At the LAK on r²SCAN geometries level, a Zn atom (neighbours O at 1.94, 2.00, 2.04 and 2.14 Å; H at 1.66 Å; nearest metal Ga at 2.80 Å; 1.66 Å from the defect) at interstitial H (charge 0; as H on metal; nearest metals Zn at 1.7 Å, Ga at 2.2 Å, Ga at 2.7 Å, In at 2.9 Å and Zn at 3.2 Å) in amorphous InGaZnO4 quenched at 3 K/ps (remark: a learned potential made the glass; the isotropic part lacks core polarization; this form is never the stable one in HSE06) shows an A_iso(⁶⁷Zn) of -44.7 MHz, a ⁶⁷Zn hyperfine principal value (smallest in magnitude) of -22.1 MHz, a ⁶⁷Zn hyperfine principal value (intermediate in magnitude) of -45.5 MHz and a zinc-67 principal hyperfine parameter A of largest magnitude of -66.5 MHz.

According to HSE06 on r²SCAN geometries, a Zn atom (neighbours O at 1.89, 1.93, 2.01 and 2.01 Å; nearest metal Ga at 2.81 Å; 4.57 Å from the defect) at an O vacancy (charge +1; the missing O was bonded to 2 Ga and 1 Zn; nearest metals Ga at 1.7 Å, Ga at 1.8 Å, Zn at 2.6 Å, Zn at 3.2 Å and Ga at 3.3 Å) in amorphous InGaZnO_x (In/Ga/Zn molar ratio 1/3/6) (remark: not checked against measurements; a learned potential made the glass; the isotropic part lacks core polarization; this form is never the stable one in HSE06) has an A_iso(⁶⁷Zn) of 5.8 MHz, a ⁶⁷Zn hyperfine principal value (smallest in magnitude) of 5.2 MHz, a ⁶⁷Zn hyperfine principal value (intermediate in magnitude) of 5.3 MHz and a zinc-67 principal hyperfine parameter A of largest magnitude of 6.9 MHz.